At the HSE06 with spin–orbit coupling level, mobile holes (h⁺) in LiBH4 in Pnma shows a thermopower S with 1e+18 carriers/cm³ at 900 K of 871 μV K⁻¹, a thermopower S with 1e+19 carriers/cm³ at 900 K of 673 μV K⁻¹, a thermopower S with 1e+20 carriers/cm³ at 900 K of 475 μV K⁻¹ and a thermopower S with 1e+21 carriers/cm³ at 900 K of 281 μV K⁻¹.

At the r2SCAN with spin–orbit coupling level, mobile holes (h⁺) in MgGeN2 in I-42d shows a thermopower S with 1e+18 carriers/cm³ at 600 K of 776 μV K⁻¹, a thermopower S with 1e+19 carriers/cm³ at 600 K of 578 μV K⁻¹, a thermopower S with 1e+20 carriers/cm³ at 600 K of 384 μV K⁻¹ and a thermopower S with 1e+21 carriers/cm³ at 600 K of 208 μV K⁻¹.

According to r2SCAN, LaInTeO6 in P-31c (at 300 K) has a lattice component of thermal conductivity (κ_l) of 5.8 W/m·K, an isotope-pure lattice thermal conductivity (LTC) of 5.8 W/m·K, a lattice contribution to the thermal conductivity with 100 nm grains of 4.0 W/m·K, a lattice thermal diffusivity of 2.6 mm²/s, a constant-volume volumetric heat capacity ρc_v of 2.20 MJ/(m³ K) and a heat-capacity-weighted mean anharmonic linewidth relative to frequency (%) of 1.4.

At the r2SCAN level, K2ZnH4 in Pnma shows a max. phonon frequency of 1591 cm^-1, a maximum ω_LO(Γ) of 1591 cm^-1, an average phonon frequency of 553 cm^-1, a Debye characteristic temperature from the first moment of the phonon spectrum of 1061 K, a largest phonon band gap of 683 cm^-1 and a zero-point energy correction of 102.9 meV atom⁻¹.

At the r2SCAN with spin–orbit coupling level, mobile electrons in PbSb2Te4 in R-3m (remark: The undoped crystal's own electrons and holes change the coefficient by 10 μV/K or more up to 10¹⁸ per cm³ at 300 K, up to 10¹⁹ at 600 K and up to 10²⁰ at 900 K, and the second set's often at heavier doping and lower temperature too. Those values, of which some even have their sign reversed, hang on the gap, and on giving electrons and holes the same relaxation time. r2SCAN usually makes a gap too narrow. HSE06 gives these bands a gap of 0.12 eV) shows a peak relaxation-time-normalized power factor at 300 K with S at least 100 μV K⁻¹ in absolute value of 2.2 ×10¹⁰ W/(m K² s).

According to r2SCAN, double half-Heusler Ti2Ni2InSb (remark: without LO-TO splitting) has an ω_max(Γ) of 270 cm^-1.

According to r2SCAN, AgCuAs2O6 in C2/c (remark: without LO-TO splitting) has an ω_max(Γ) of 886 cm^-1.

Measurements on Ta (bcc, Im-3m) find a thermal conductivity of 0.575 W/(cm K) (298 K). At the r2SCAN level, beta-Ta in P42/mnm (for T = 300 K) (remark: metallic, and in good metals electrons carry most of the heat; the lattice part leaves out scattering by electrons, so may be too high) shows a Wiedemann–Franz estimate of κ_e at T = 300 K of 3.7 W/m·K, a lattice component of thermal conductivity (κ_l) of 8.5 W/m·K, an isotope-pure lattice thermal conductivity (LTC) of 8.5 W/m·K, a lattice contribution to the thermal conductivity with 100 nm grains of 5.4 W/m·K, a lattice thermal diffusivity of 3.9 mm²/s, a constant-volume volumetric heat capacity ρc_v of 2.17 MJ/(m³ K) and a heat-capacity-weighted mean anharmonic linewidth relative to frequency (%) of 0.38.

At the r2SCAN with spin–orbit coupling level, mobile holes (h⁺) in Cu2HgSnTe2S2 in C2 (remark: The undoped crystal's own electrons and holes change the coefficient by 10 μV/K or more up to 10¹⁹ per cm³ at 300 K, up to 10²⁰ at 600 K and up to 10²⁰ at 900 K, and the second set's often at heavier doping and lower temperature too. Those values, of which some even have their sign reversed, hang on the gap, and on giving electrons and holes the same relaxation time. r2SCAN usually makes a gap too narrow. HSE06 gives these bands a gap of 0.51 eV) shows a peak relaxation-time-normalized power factor at 300 K with S at least 100 μV K⁻¹ in absolute value of 7.9 ×10¹⁰ W/(m K² s).

According to r2SCAN, Ba3In2(PO4)4 in P21/c has an average frequency weighted by the Ba partial VDOS of 95 cm^-1, an average frequency weighted by the In partial VDOS of 174 cm^-1, an average frequency weighted by the P partial VDOS of 640 cm^-1 and an average frequency weighted by the O partial VDOS of 493 cm^-1.

At the r2SCAN+rVV10 level, AgInSnTe4 in I-4 (for T = 600 K) shows a lattice contribution to the thermal conductivity along a within one grain of size 100 nm of 0.73 W/m·K, a κ_L along b in a single 100 nm grain of 0.73 W/m·K and an intragranular κ_lat along the c axis (grain size 100 nm) of 0.66 W/m·K.

At the r2SCAN level, Ag2Ru2O7 in C2/m shows an rms vibrational amplitude of silver along a single axis at T = 0 K of 0.046 angstrom, an rms vibrational amplitude of ruthenium along a single axis at T = 0 K of 0.039 angstrom and an rms vibrational amplitude of oxygen along a single axis at T = 0 K of 0.070 angstrom.

According to HSE06 with spin–orbit coupling, electrons in YMgAl in P-62m has a maximum PF/τ at 300 K of 2.8 ×10¹⁰ W/(m K² s), a maximum PF/τ at 600 K of 9.4 ×10¹⁰ W/(m K² s) and a maximum PF/τ at 900 K of 15 ×10¹⁰ W/(m K² s).

At the r2SCAN level, SrAg2F8 in I422 (remark: without LO-TO splitting) shows an ω_max(Γ) of 583 cm^-1.

According to r2SCAN, HfAu in P4/nmm has an ω_p (E ∥ a) of 4.8 eV and a plasma energy along the c axis of 3.7 eV.

At the r2SCAN+rVV10 level, Mg3ZnSe4 in P-43m shows an average frequency weighted by the Mg partial VDOS of 255 cm^-1, an average frequency weighted by the Zn partial VDOS of 139 cm^-1 and an average frequency weighted by the Se partial VDOS of 142 cm^-1.

At the r2SCAN level, CuPdO2 in Pmna (for T = 300 K) shows a third- to second-order force ratio F_3/F_2 in percent at classical thermal displacements of 16, a % of heat-carrying phonon scattering from 4ph processes of 10 and a percentage of κ_lat carried by phonon coherences of 0.00.

At the r2SCAN level, Nb5Ge3 in I4/mcm shows a ∂P_a/∂T at constant strain at 300 K of 4.1 MPa/K, a thermal pressure coefficient along the b axis at 300 K of 4.1 MPa/K and a temperature derivative of thermal pressure in the c direction at 300 K of 4.5 MPa/K.

According to PBEsol+U, TcCl3 in C2/m has an ε_∞ of 3.91, an ionic permittivity of 0.78, a RI of 1.98, a birefringence Δn of 0.415, a sub-bandgap reflectance of 0.108 and an electronic polarisability of 12.0 Å³ per formula unit.

At the r2SCAN level, D019 Ti3In in P63/mmc shows a phonon cutoff energy of 34 meV.

According to r2SCAN, Hf3TiO8 in I-42m has a V/N of 11 Å3/atom.

According to r2SCAN with spin–orbit coupling, BiTeI in P3m1 (remark: The undoped crystal's own electrons and holes change the coefficient by 10 μV/K or more up to 10¹⁹ per cm³ at 600 K and up to 10¹⁹ at 900 K, and the second set's often at heavier doping and lower temperature too. Those values, of which some even have their sign reversed, hang on the gap, and on giving electrons and holes the same relaxation time. r2SCAN usually makes a gap too narrow. HSE06 gives these bands a gap of 0.44 eV) has an intrinsic Seebeck coefficient at 300 K with DOS scattering of -324 μV K⁻¹, an intrinsic Seebeck coefficient at 600 K with DOS scattering of -230 μV K⁻¹ and an intrinsic Seebeck coefficient at 900 K with DOS scattering of -182 μV K⁻¹.

According to r2SCAN+U and HSE06, ZnMnO2 in Pna21 has an ε_∞ of 3.84, an ionic permittivity of 4.57, a RI of 1.96, a birefringence Δn of 0.016, a sub-bandgap reflectance of 0.105 and an electronic polarisability of 5.84 Å³ per formula unit.

At the r2SCAN+rVV10 level, MgGa2Te4 in P-42m shows a r.m.s. amplitude of thermal vibration of Mg along the c-axis at T = 298 K of 0.124 angstrom, a square root of the mean-square displacement (MSD) of Mg along an axis normal to c at 298 K of 0.134 angstrom, a r.m.s. amplitude of thermal vibration of Ga along the c-axis at T = 298 K of 0.133 angstrom, a square root of the mean-square displacement (MSD) of Ga along an axis normal to c at 298 K of 0.119 angstrom, a r.m.s. amplitude of thermal vibration of Te along the c-axis at T = 298 K of 0.124 angstrom and a square root of the mean-square displacement (MSD) of Te along an axis normal to c at 298 K of 0.122 angstrom.

At the r2SCAN level, Zn2GeSiN4 in P21 shows a largest longitudinal component of the piezoelectric stress tensor in any direction of 0.76 C m⁻², a piezoelectric coefficient d_33 maximized over crystal orientation of 2.5 pC/N, a max. shear d coefficient of 3.7 pC/N, a magnitude of the hydrostatic piezoelectric strain constant of 0.2 pC/N, a maximum longitudinal g coefficient of 26.7 mV m/N and a maximum thickness-mode electromechanical coupling coefficient k_t² of 1.5 %.

According to r2SCAN, Sr2SmNbO6 in P21/c has an rms vibrational amplitude of strontium along a single axis at T = 298 K of 0.090 angstrom, an rms vibrational amplitude of samarium along a single axis at T = 298 K of 0.068 angstrom, an rms vibrational amplitude of niobium along a single axis at T = 298 K of 0.060 angstrom and an rms vibrational amplitude of oxygen along a single axis at T = 298 K of 0.095 angstrom.

At the r2SCAN level, InP3 in R-3m shows a phonon energy at which the cumulative resistivity at 77 K reaches 50% of its total of 8.8 meV.

At the r2SCAN level, LiAuF4 in C2/c shows a u_rms(Li) along a at 298 K of 0.134 angstrom, a Li rms displacement from equilibrium along b, ⟨u_b²⟩^(1/2), at 298 K of 0.162 angstrom, a r.m.s. amplitude of thermal vibration of Li along the c-axis at T = 298 K of 0.130 angstrom, a u_rms(Au) along a at 298 K of 0.108 angstrom, an Au rms displacement from equilibrium along b, ⟨u_b²⟩^(1/2), at 298 K of 0.110 angstrom and a r.m.s. amplitude of thermal vibration of Au along the c-axis at T = 298 K of 0.102 angstrom.

At the r2SCAN with spin–orbit coupling level, mobile electrons in CaNbF7 in P21/m (remark: The electrons are so heavy that they may hop rather than move in bands, which the calculation assumes) shows a thermopower S with 1e+18 carriers/cm³ at 300 K of -805 μV K⁻¹, a thermopower S with 1e+19 carriers/cm³ at 300 K of -607 μV K⁻¹, a thermopower S with 1e+20 carriers/cm³ at 300 K of -408 μV K⁻¹ and a thermopower S with 1e+21 carriers/cm³ at 300 K of -210 μV K⁻¹.

According to HSE06 with spin–orbit coupling, mobile electrons in LaCuW2O8 in P-1 has a maximum PF/τ at 300 K of 7.9 ×10¹⁰ W/(m K² s), a maximum PF/τ at 600 K of 6.8 ×10¹⁰ W/(m K² s) and a maximum PF/τ at 900 K of 5.8 ×10¹⁰ W/(m K² s).

At the r2SCAN+rVV10 level, CaZn2Sb2 in P-3m1 shows an average frequency weighted by the Ca partial VDOS of 150 cm^-1, an average frequency weighted by the Zn partial VDOS of 120 cm^-1 and an average frequency weighted by the Sb partial VDOS of 115 cm^-1.

At the r2SCAN+rVV10 level, Cd4ZnTe5 in R3m shows a max. phonon frequency of 189 cm^-1, a maximum ω_LO(Γ) of 189 cm^-1, an average phonon frequency of 105 cm^-1, a Debye characteristic temperature from the first moment of the phonon spectrum of 202 K, a largest phonon band gap of 0 cm^-1 and a zero-point energy correction of 19.6 meV atom⁻¹.